DFT results

With r2SCAN meta-GGA, we obtain for Sr3Ni6Sb4As2 [Immm] an interband contribution to ε2 at 3 eV of 8.3 and an interband contribution to ε2 at 5 eV of 7.2.
With r2SCAN meta-GGA, we obtain for ScPdGa3 [Pm-3m] an interband contribution to ε2 at 3 eV of 16 and an interband contribution to ε2 at 5 eV of 8.9.
With r2SCAN meta-GGA, we obtain for MgCu6Al8 [R-3] an interband contribution to ε2 at 0.5 eV of 43, an interband contribution to ε2 at 0.75 eV of 20, an interband contribution to ε2 at 1 eV of 21, an interband contribution to ε2 at 1.25 eV of 23, an interband contribution to ε2 at 1.5 eV of 22 and an interband contribution to ε2 at 2 eV of 28.
Calculations on Ca3YSb2 [Immm] with r2SCAN+rVV10 yield an interband contribution to ε2 at 3 eV of 13 and an interband contribution to ε2 at 5 eV of 7.5.
Calculations on Cu2TaS4 [P-42m] with r2SCAN+rVV10 yield an interband contribution to ε2 at 3 eV of 3.9 and an interband contribution to ε2 at 5 eV of 6.8.
With r2SCAN meta-GGA, we obtain for Co3Ir [Pmmn] an interband contribution to ε2 at 0.5 eV of 43, an interband contribution to ε2 at 0.75 eV of 37, an interband contribution to ε2 at 1 eV of 33, an interband contribution to ε2 at 1.25 eV of 36, an interband contribution to ε2 at 1.5 eV of 46 and an interband contribution to ε2 at 2 eV of 39.
With r2SCAN meta-GGA, we obtain for LaTaNbRu2 [I-4m2] an interband contribution to ε2 at 3 eV of 21 and an interband contribution to ε2 at 5 eV of 14.
With r2SCAN meta-GGA, we obtain for LaPtSi [P-6m2] an interband contribution to ε2 at 0.5 eV of 6.5, an interband contribution to ε2 at 0.75 eV of 38, an interband contribution to ε2 at 1 eV of 59, an interband contribution to ε2 at 1.25 eV of 21, an interband contribution to ε2 at 1.5 eV of 16 and an interband contribution to ε2 at 2 eV of 14.
With r2SCAN meta-GGA, we obtain for CaIr3Sn7 [R-3c] an interband contribution to ε2 at 3 eV of 19 and an interband contribution to ε2 at 5 eV of 12.
Calculations on HfNbZn6 [P4/mmm] with r2SCAN meta-GGA yield an interband contribution to ε2 at 0.5 eV of 42, an interband contribution to ε2 at 0.75 eV of 25, an interband contribution to ε2 at 1 eV of 24, an interband contribution to ε2 at 1.25 eV of 25, an interband contribution to ε2 at 1.5 eV of 21 and an interband contribution to ε2 at 2 eV of 12.
With r2SCAN meta-GGA, we obtain for CaAgSn3 [Cm] an interband contribution to ε2 at 3 eV of 18 and an interband contribution to ε2 at 5 eV of 4.2.
With r2SCAN meta-GGA, we obtain for CrHfN [P4/nmm] an interband contribution to ε2 at 3 eV of 13 and an interband contribution to ε2 at 5 eV of 7.8.
Calculations on Ti2PdAl8 [P4/mmm] with r2SCAN meta-GGA yield an interband contribution to ε2 at 0.5 eV of 68, an interband contribution to ε2 at 0.75 eV of 41, an interband contribution to ε2 at 1 eV of 32, an interband contribution to ε2 at 1.25 eV of 23, an interband contribution to ε2 at 1.5 eV of 20 and an interband contribution to ε2 at 2 eV of 20.
Calculations on Sr2Pt3Zn4Ga [P-4m2] with r2SCAN meta-GGA yield an interband contribution to ε2 at 0.5 eV of 82, an interband contribution to ε2 at 0.75 eV of 55, an interband contribution to ε2 at 1 eV of 36, an interband contribution to ε2 at 1.25 eV of 26, an interband contribution to ε2 at 1.5 eV of 20 and an interband contribution to ε2 at 2 eV of 16.
Calculations on TbCoSi [P4/nmm] with r2SCAN meta-GGA yield an interband contribution to ε2 at 0.5 eV of 42, an interband contribution to ε2 at 0.75 eV of 35, an interband contribution to ε2 at 1 eV of 31, an interband contribution to ε2 at 1.25 eV of 22, an interband contribution to ε2 at 1.5 eV of 16 and an interband contribution to ε2 at 2 eV of 16.
With r2SCAN meta-GGA, we obtain for La2Ni3ZnSn4 [P-4m2] an interband contribution to ε2 at 0.5 eV of 46, an interband contribution to ε2 at 0.75 eV of 31, an interband contribution to ε2 at 1 eV of 20, an interband contribution to ε2 at 1.25 eV of 16, an interband contribution to ε2 at 1.5 eV of 16 and an interband contribution to ε2 at 2 eV of 15.
Calculations on HfTi3C2 [P-3m1] with r2SCAN meta-GGA yield an interband contribution to ε2 at 0.5 eV of 44, an interband contribution to ε2 at 0.75 eV of 34, an interband contribution to ε2 at 1 eV of 27, an interband contribution to ε2 at 1.25 eV of 16, an interband contribution to ε2 at 1.5 eV of 14 and an interband contribution to ε2 at 2 eV of 10.
Calculations on LaY2Se4 [Cmcm] with r2SCAN+rVV10 yield an interband contribution to ε2 at 3 eV of 0.47 and an interband contribution to ε2 at 5 eV of 8.2.
With r2SCAN meta-GGA, we obtain for LuRuB4 [Pbam] an interband contribution to ε2 at 0.5 eV of 35, an interband contribution to ε2 at 0.75 eV of 25, an interband contribution to ε2 at 1 eV of 20, an interband contribution to ε2 at 1.25 eV of 18, an interband contribution to ε2 at 1.5 eV of 14 and an interband contribution to ε2 at 2 eV of 14.
Calculations on SrAgZnAl2 [Imm2] with r2SCAN meta-GGA yield an interband contribution to ε2 at 0.5 eV of 45, an interband contribution to ε2 at 0.75 eV of 31, an interband contribution to ε2 at 1 eV of 17, an interband contribution to ε2 at 1.25 eV of 20, an interband contribution to ε2 at 1.5 eV of 20 and an interband contribution to ε2 at 2 eV of 15.
Calculations on La4Cu3Zn [Pmm2] with r2SCAN meta-GGA yield an interband contribution to ε2 at 0.5 eV of 54, an interband contribution to ε2 at 0.75 eV of 44, an interband contribution to ε2 at 1 eV of 43, an interband contribution to ε2 at 1.25 eV of 35, an interband contribution to ε2 at 1.5 eV of 30 and an interband contribution to ε2 at 2 eV of 20.
Calculations on Ca2YAl9 [R-3m] with r2SCAN meta-GGA yield an interband contribution to ε2 at 3 eV of 18 and an interband contribution to ε2 at 5 eV of 4.3.
With r2SCAN meta-GGA, we obtain for Ba2Pd3As3 [Immm] an interband contribution to ε2 at 3 eV of 7.8 and an interband contribution to ε2 at 5 eV of 7.1.
Calculations on ZrNi4Al2 [P2_1/m] with r2SCAN meta-GGA yield an interband contribution to ε2 at 3 eV of 14 and an interband contribution to ε2 at 5 eV of 8.8.
With r2SCAN+rVV10, we obtain for Ti3NbSe8 [R-3m] an interband contribution to ε2 at 0.5 eV of 13, an interband contribution to ε2 at 0.75 eV of 9.5, an interband contribution to ε2 at 1 eV of 12, an interband contribution to ε2 at 1.25 eV of 15, an interband contribution to ε2 at 1.5 eV of 16 and an interband contribution to ε2 at 2 eV of 5.9.
With r2SCAN meta-GGA, we obtain for SmFeB4 [Pbam] an interband contribution to ε2 at 3 eV of 11 and an interband contribution to ε2 at 5 eV of 9.1.
Calculations on LaZrTaIr2 [I-4m2] with r2SCAN meta-GGA yield an interband contribution to ε2 at 0.5 eV of 33, an interband contribution to ε2 at 0.75 eV of 30, an interband contribution to ε2 at 1 eV of 23, an interband contribution to ε2 at 1.25 eV of 23, an interband contribution to ε2 at 1.5 eV of 21 and an interband contribution to ε2 at 2 eV of 21.
With r2SCAN meta-GGA, we obtain for HoMg2Cu9 [P63/mmc] an interband contribution to ε2 at 3 eV of 8.1 and an interband contribution to ε2 at 5 eV of 5.7.
With r2SCAN+rVV10, we obtain for LaTe2S [Cmcm] an interband contribution to ε2 at 3 eV of 2.7 and an interband contribution to ε2 at 5 eV of 8.6.
Calculations on MgNi6As4 [P-6m2] with r2SCAN meta-GGA yield an interband contribution to ε2 at 3 eV of 12 and an interband contribution to ε2 at 5 eV of 8.6.
With r2SCAN meta-GGA, we obtain for RbOs2O6 [Fd-3m] an interband contribution to ε2 at 0.5 eV of 37, an interband contribution to ε2 at 0.75 eV of 24, an interband contribution to ε2 at 1 eV of 23, an interband contribution to ε2 at 1.25 eV of 19, an interband contribution to ε2 at 1.5 eV of 15 and an interband contribution to ε2 at 2 eV of 3.6.
Calculations on MgPdGa5 [P4/mmm] with r2SCAN meta-GGA yield an interband contribution to ε2 at 0.5 eV of 86, an interband contribution to ε2 at 0.75 eV of 80, an interband contribution to ε2 at 1 eV of 60, an interband contribution to ε2 at 1.25 eV of 53, an interband contribution to ε2 at 1.5 eV of 45 and an interband contribution to ε2 at 2 eV of 23.